## ScSb in No. 194, pressurized to 2 GPa
DFT-r2SCAN results
(V − V_0)/V_0: -2.694 %

## NiTe in No. 166, +2% strain along [1-100], no Poisson relaxation
rVV10 results
average DOS within approximately ±0.2 eV of the Fermi level: 0.771 states/eV per atom
average electron speed at the Fermi level: 4.485 10⁵ m/s
E_strained − E_unstrained: 2.413 meV per atom
uniaxial normal stress (compression negative): 1.611 GPa